Compound & Case & Method & Remark & Thermodynamic charge transition level ε(0/-2) referenced to the Si0.75Ge0.25 valence band maximum [eV] \\
\hline
SiO2 on pseudomorphic Si0.75Ge0.25(110) with the in-plane lattice constant of Si & Si dangling bond (backed by three Si, a centre of the Pb family) with N in place of the Si near the interface, 0.8 Å from interface 2 on the Si0.75Ge0.25 side & TASK & one site in one model; one charge is only metastable; the same calculation in HSE06 missed its lab check & 1.64 \\